Computed values

PBEsol on rescaled r²SCAN geometries run on cubic Cu (copper) in Fm-3m, no. 225, self-supporting film (orientation (100), thickness 3.04 nm), 17 ML, T = 300 K, I ∥ [011] (remark: not checked against measurements) finished: ballistic conductance per width (Fermi level shifted by -0.2 eV) = 43.9 G₀/nm, ballistic conductance per width (Fermi level shifted by -0.1 eV) = 45.1 G₀/nm, ballistic conductance per width (Fermi level shifted by +0.1 eV) = 46.8 G₀/nm, ballistic conductance per width (Fermi level shifted by +0.2 eV) = 47.0 G₀/nm
r²SCAN with half a core hole run on InGaZnO4 (amorphous), O atom (neighbours Ga at 1.84 Å (which has 4 O), Ga at 1.84 Å (4 O), Zn at 2.03 Å (4 O); 3.77 Å from the defect) at an O vacancy (charge 0; the missing O was bonded to 1 In and 2 Ga; nearest metals Ga at 1.9 Å, In at 2.2 Å, Ga at 3.0 Å, In at 3.0 Å and Zn at 3.5 Å), convolved with a 1 eV broadening function, energies calibrated on the observed peak of ZnO (remark: such values missed their lab check; a learned potential made the glass; includes a lasting rearrangement of the glass) finished: onset of the O K-edge absorption (where the cross-section reaches 0.25 Mb) = 532.81 eV, centroid of the O K-edge absorption (over 528 to 548 eV) = 539.16 eV, peak energy of the O K-edge absorption (1st of 3 peaks) = 537.1 eV, peak energy of the O K-edge absorption (2nd of 3 peaks) = 540.8 eV, peak energy of the O K-edge absorption (3rd of 3 peaks) = 544.4 eV